Simulation summary

oxidation of the Si–Sn linkage in the SiGeSn model compound Si(OH)3–SnH3 with AcOOH in H2O, 3 extra explicit H2O, [etchant] = 1 M, multistep oxidation pathway by LC-ωPBE-D3(BJ)/SMD//B3LYP-D4 (remark: this method missed its lab check) -> Gibbs free energy of the product complex relative to the separated reactants at 25 °C -457.9 kJ mol⁻¹
wet-etch step in which H3PO4 in water breaks the Si-O bond of the SiO2 cluster model SiF3-OSiH3, 3 additional explicit H₂O, etchant at 1 mol L⁻¹, associative reaction path by ωB97M-V/SMD//B3LYP-D4 (remark: this method missed its lab check) -> Gibbs free energy of the product complex relative to the separated reactants at 25 °C 28.7 kJ mol⁻¹